First-principles data

Bi-IV in Cmce, orthorhombic, +1.8% shear strain between [010] and [100]
functional: TPSS
remark: doubtful: the k-mesh, or the interpolation on it, may be too coarse
density of states within about 0.2 eV of the Fermi level: 0.553 states/eV per atom